| compound | space group | system | functional | calculated lowest direct bandgap [eV] | experiment |
|---|---|---|---|---|---|
| Rb2ZrCl2I4 | C2/m, monoclinic | +1.5% isotropic strain within the (001) plane | PBEsol | 1.967 | - |
| AlN | - | +2.25% shear, axes [0001] and [1-100] | LDA | 4.264 | unstrained AlN (2H, P63mc): band gap = 6.2 eV (direct) |
| KLiHgS2 | I-4m2, tetragonal | - | LDA | 0.877 | - |
| Cu2CdSnS2Se2 | Fmm2, orthorhombic | - | HSE06 | 0.928 | - |